[DFT-PBEsol] ordered Hf0.5Zr0.5C (010) surface in Pmmn, 7.0-Å-thick slab: density of states within about 0.2 eV of the Fermi level = 0.173 states/eV per atom
[DFT-PBE] TaRuN in P4/nmm, (100) surface, 7.6 Å film: density of states within about 0.2 eV of the Fermi level = 0.508 states/eV per atom
[DFT-PBEsol] GeSi2C2Sn in I-4m2, (100) surface, 6.9 Å film: density of states within about 0.2 eV of the Fermi level = 0.226 states/eV per atom
[DFT-PBEsol] CeNi2GaAs (100) surface in I4mm, 8.1-Å-thick slab (remark: doubtful): density of states within about 0.2 eV of the Fermi level = 1.736 states/eV per atom
[DFT-PBEsol] CoCu (11-20) surface in P-6m2, 4.9-Å-thick slab: density of states within about 0.2 eV of the Fermi level = 1.152 states/eV per atom, spin polarisation near the Fermi level = -65.03 %, largest spin moment on one atom = 1.892 μB
[DFT-PBE] CoPtSi2 (001) surface in P2_1, 4.8-Å-thick slab: density of states within about 0.2 eV of the Fermi level = 0.587 states/eV per atom
[DFT-PBEsol] TiVGe2Si2 in C2: density of states within about 0.2 eV of the Fermi level = 0.356 states/eV per atom
[DFT-PBE] WCrSi4 in Cmmm: density of states within about 0.2 eV of the Fermi level = 0.102 states/eV per atom
[DFT-PBE] Pt3Se4Te2 in C2/m, (100) surface, 10.1 Å film: density of states within about 0.2 eV of the Fermi level = 0.505 states/eV per atom
[DFT (LDA)] HfZrN in Pmn21, (100) surface, 8.2 Å film: density of states within about 0.2 eV of the Fermi level = 0.782 states/eV per atom
[DFT-PBEsol] ordered Ta0.5Nb0.5 (110) surface in Pm-3m, 9.3-Å-thick slab: density of states within about 0.2 eV of the Fermi level = 1.260 states/eV per atom
[DFT-PBE] MnP-type platinum monosilicide: density of states within about 0.2 eV of the Fermi level = 0.237 states/eV per atom